{"compound": "trigonal Ba2CoZnO2Se2", "space_group": "P3m1, no. 156", "system": "in the unit cell of Sr2CoZnO2Se2", "method": "HLE17", "largest local magnetic moment (spin contribution) [Bohr magnetons]": 2.417}
{"compound": "cubic LaYAg2", "space_group": "Fm-3m, no. 225", "method": "PET-OMat-S (machine-learned potential)", "G_H [GPa]": 15.52, "Young's modulus (Voigt–Reuss–Hill average) [GPa]": 42.63, "stiffness matrix element C11 [GPa]": 76.66, "stiffness matrix element C12 [GPa]": 45.99, "stiffness matrix element C44 [GPa]": 15.64, "Poisson's ratio (Voigt–Reuss–Hill average)": 0.374}
{"compound": "monoclinic W2SeS2Te", "space_group": "Cm, no. 8", "system": "uniaxial [001] strain of +1%", "method": "DFT (LDA)", "theoretical band-gap energy [eV]": 0.4}
{"compound": "monoclinic Sr2CrNbO6", "space_group": "C2/m, no. 12", "system": "uniaxial [010] strain of +1%", "method": "CAM-B3LYP", "remark": "not the ground state", "magnetic moment per atom [μB per atom]": 0.3}
{"compound": "MgAg2SnS4", "space_group": "I-4", "method": "PET-OMat-S (machine-learned potential)", "formation enthalpy [eV per atom]": -0.6}
{"compound": "monoclinic Au4SnSiS6", "space_group": "Cm, no. 8", "method": "DFT-r2SCAN", "lowest Γ-point phonon frequency excluding acoustic modes (imaginary reported as negative) [1/cm]": 32.04}
{"compound": "Zn2OS", "space_group": "Cm", "method": "DFT-PBEsol", "average volume per atom [Å³/atom]": 15}
{"compound": "orthorhombic SrCaPt2Ga", "space_group": "Imm2, no. 44", "method": "DFT-HSE06", "DOS near E_F (about ±0.2 eV) [states/eV per atom]": 0.287, "G_H [GPa]": 35.20, "Young's modulus (Voigt–Reuss–Hill average) [GPa]": 91.05, "Poisson's ratio (Voigt–Reuss–Hill average)": 0.293, "speed of sound (longitudinal, polycrystalline) [km/s]": 3.737, "shear sound speed (polycrystalline) [km/s]": 2.022}
{"compound": "Cd4SSe3", "space_group": "Pm", "system": "+1.6% biaxial strain in the (001) plane", "method": "PET-OMat-S (machine-learned potential)", "average volume per atom [Å³/atom]": 29}
{"compound": "orthorhombic SnSi4C", "space_group": "Imm2, no. 44", "system": "at 8 GPa", "method": "HISS", "theoretical band-gap energy [eV]": 0.0}
{"compound": "tetragonal InTl2", "space_group": "I4/mmm, no. 139", "method": "SevenNet-l3i5 (machine-learned potential)", "formation enthalpy [eV per atom]": 0.0}
{"compound": "monoclinic Ta5V", "space_group": "P2/m, no. 10", "method": "DFT-r2SCAN", "DOS near E_F (about ±0.4 eV) [states/eV per atom]": 1.359}
{"compound": "orthorhombic TiAgB", "space_group": "Cmcm, no. 63", "method": "PET-OMAD-S (machine-learned potential)", "formation enthalpy [eV per atom]": -0.6}
{"compound": "InCu2Sn4", "space_group": "R-3m", "method": "SevenNet-0 (machine-learned potential)", "G_H [GPa]": 10.02, "Young's modulus (Voigt–Reuss–Hill average) [GPa]": 28.08, "stiffness matrix element C11 [GPa]": 60.23, "stiffness matrix element C12 [GPa]": 40.51, "stiffness matrix element C13 [GPa]": 42.27, "stiffness matrix element C33 [GPa]": 55.06}
{"compound": "tetragonal IrCuSn4", "space_group": "P4/mmm, no. 123", "method": "PET-OMat-S (machine-learned potential)", "stiffness matrix element C44 [GPa]": 16.60, "Poisson's ratio (Voigt–Reuss–Hill average)": 0.382, "speed of sound (longitudinal, polycrystalline) [km/s]": 3.469, "shear sound speed (polycrystalline) [km/s]": 1.515, "Debye temperature from elastic constants [K]": 181.0}
{"compound": "tetragonal Sr4GeSe5", "space_group": "I4, no. 79", "method": "HSEsol", "theoretical band-gap energy [eV]": 2.9}